| Crystal | Symmetry | System | Method | Remark | Result | experiment |
|---|---|---|---|---|---|---|
| In5AlN6 | P3m1 | -0.75% biaxial strain in the (0001) plane | GFN1-xTB (tight binding) | - | V/N 16.4 Å^3/atom | - |
| ordered In0.75Ga0.25N | Pm | +1% biaxial strain in the (001) plane | r2SCAN | - | V/N 14.7 Å^3/atom | - |
| MnTe | Cmcm | +2.4% uniaxial strain along [010], other dimensions held | PBEsol | - | calculated band-gap energy 0.00 eV | unstrained MnTe (P63/mmc): band gap 1.3 eV (approximate) |
| CdGe2Cl6 | P-3m1 | - | LDA | - | polycrystalline shear modulus in the Voigt-Reuss-Hill approximation 12.03 GPa; aggregate Young's modulus Y (VRH) 31.29 GPa; elastic stiffness constant C11 56.15 GPa; elastic stiffness constant C12 21.24 GPa; elastic stiffness constant C13 16.54 GPa | - |
| In3GaSe3S | - | sheet, -0.75% biaxial strain in its plane | PBEsol | doubtful | ionization potential 5.97 eV | - |
| WO3 | P4/nmm | - | PBEsol | doubtful | nearest-neighbor distance averaged over all atoms 1.837 Å; smallest separation between any tungsten atom and another atom 1.772 Å | - |
| AlWMo | I4mm | - | PBEsol | - | calculated density 11.09 g/cm3; nearest-neighbor distance averaged over all atoms 2.673 Å; unit-cell edge length a 3.229 Å; c lattice constant 8.814 Å; ⟨d⟩ from the Al site to its 14 NNs 2.907 Å | - |
| ZnSc2Se2Te2 | C2 | - | SevenNet-l3i5 (machine-learned potential) | - | lowest optical phonon frequency at Γ (imaginary shown as negative) 48.10 cm-1 | - |
| PbCaTi2O6 | Cmcm | - | PBE | - | heat of formation -2.72 eV/atom | - |
| Ti2HfCN2 | P3m1 | - | PBEsol | - | near-Fermi-level density of states (DOS, window half-width ≈ 0.2 eV) 0.354 states/eV per atom | - |
| BiSbSe3 | R3m | - | PBE+D3(BJ) | - | polycrystalline shear modulus in the Voigt-Reuss-Hill approximation 25.32 GPa; aggregate Young's modulus Y (VRH) 62.89 GPa; elastic stiffness constant C11 89.99 GPa; elastic stiffness constant C12 24.54 GPa; elastic stiffness constant C13 25.69 GPa; elastic stiffness constant C33 48.38 GPa | - |
| PbGe | F-43m | - | SevenNet-l3i5 (machine-learned potential) | - | vL (polycrystal) 2.318 km s⁻¹; shear sound speed (polycrystalline) 0.697 km s⁻¹; ΘD (elastic) 73.30 K | - |